First-principles data

DFT-r2SCAN gives Al3NiY(100) surface (No. 62) (Al-terminated, with NiAl beneath) a directionally averaged tensile surface stress of 1.7 N/m. r²SCAN+rVV10 predicts that AgRb2AsS4(001) surface (No. 2) (Ag-terminated, with 2 S beneath) has a directionally averaged tensile surface stress of 0.4 N/m. DFT-r2SCAN gives Rh4La5(001) surface (No. 62) (terminated by 2 La, with 2 La and Rh beneath) a directionally averaged tensile surface stress of 1.5 N/m. DFT-r2SCAN gives the (110) surface of Mg6Pd (Cmcm) (ending in Mg over 2 Mg) a directionally averaged tensile surface stress of 0.4 N/m. DFT-r2SCAN predicts that Sc5As4Te(010) surface (No. 71) (Sc5As4Te-terminated, with Sc5As4Te beneath) has a directionally averaged tensile surface stress of 1.6 N/m. DFT-r2SCAN predicts that the (100) surface of V4Zn5 (I4/mmm) (ending in 2 Zn over V) has a directionally averaged tensile surface stress of 1.2 N/m. DFT-r2SCAN predicts that the (100) surface of CrP (Pnma) (ending in P over Cr) has a directionally averaged tensile surface stress of 0.5 N/m. DFT-r2SCAN predicts that NiZr2P2(10-14) surface (No. 194) (P-terminated, with Zr beneath) has a directionally averaged tensile surface stress of 1.7 N/m. r²SCAN+rVV10 predicts that Ba3TeS2(10-11) surface (No. 164) (terminated by a half layer of Ba, with S, Ba and Te beneath) has a directionally averaged tensile surface stress of 0.1 N/m. DFT-r2SCAN predicts that AgYbO2(01-12) surface (No. 166) (O-terminated, with YbAg beneath) has a directionally averaged tensile surface stress of 0.1 N/m. DFT-r2SCAN predicts that the (001) surface of YPS (Pnma) (ending in S over S and Y) has a directionally averaged tensile surface stress of 2.9 N/m. DFT-r2SCAN gives epsilon-InNi(0001) surface (terminated by a half layer of In, with Ni3In beneath) a directionally averaged tensile surface stress of 1.5 N/m. r²SCAN+rVV10 gives C4H6ClCuN10(100) surface (No. 13) (H-terminated, with N beneath) a directionally averaged tensile surface stress of 0.1 N/m. DFT-r2SCAN gives NiZn2O4(011) surface (No. 74) (terminated by a half layer of Ni, with Zn beneath) a directionally averaged tensile surface stress of -1.6 N/m. DFT-r2SCAN gives MoLuO4Br(010) surface (No. 2) (OBr-terminated, with LuO beneath) a directionally averaged tensile surface stress of 0.8 N/m. DFT-r2SCAN predicts that the (20-1) surface of CoRh2Se4 (C2/m) (ending in Se over Rh, Se and Co) has a directionally averaged tensile surface stress of 0.8 N/m.